r²SCAN+rVV10 predicts that amorphous 38.9La2O3–26.4SrO–23.6ZrO2–11.1TiO2 (mol%) (remark: a learned potential made the glass) has a glass-limit thermal conductivity at room temperature from Cahill's formula of 0.74 W/m·K, a Cahill–Pohl κ_min in the high-temperature limit of 0.80 W/m·K, a vL of 4.57 km/s and a vT of 2.31 km/s.